DFT results

When cubic Mg3ZrAu4 [Im-3m, cubic] is calculated with optB88-vdW, the V/N is 18.6 Å3/atom.
When BaGeAs2O8 [C2/m] (-3% biaxial strain in the (001) plane) is calculated with rMS-RPBEl, the V/N is 14.2 Å3/atom.
We ran r2SCAN+rVV10 on trigonal Mo5S2Se6Te2 [P3m1, trigonal] and found that its V/N is 21.0 Å3/atom.
We ran MACE-MPA-0 (machine-learned potential) on tetragonal Rh4Co [I4/m, tetragonal] and found that its V/N is 13.7 Å3/atom.
We ran DFT (PBEsol) on orthorhombic HfSc3Ni2 [Fmm2, orthorhombic] and found that its V/N is 18.1 Å3/atom.
When tetragonal MgZnRh2N2 [P4/mmm, tetragonal] is calculated with r2SCAN meta-GGA, the V/N is 11.9 Å3/atom.
When cubic TiV2Ru [F-43m, cubic] is calculated with DFT (PBEsol), the V/N is 13.5 Å3/atom.
When tetragonal MnBeZn2O4 [I-42m, tetragonal] is calculated with SevenNet-l3i5 (machine-learned potential), the V/N is 11.1 Å3/atom.
When orthorhombic Au2GaAlO4 [Pmma, orthorhombic] is calculated with PET-OMAD-S (machine-learned potential), the V/N is 11.5 Å3/atom.
We ran DFT (PBEsol) on cubic RuCuAl2 [Fm-3m, cubic] and found that its V/N is 13.0 Å3/atom.
When Ba3CaSi8 [R32] is calculated with HSE06 hybrid DFT, the V/N is 24.3 Å3/atom.
We ran r2SCAN+SOC on ZrNb4 [R-3m] and found that its V/N is 18.9 Å3/atom.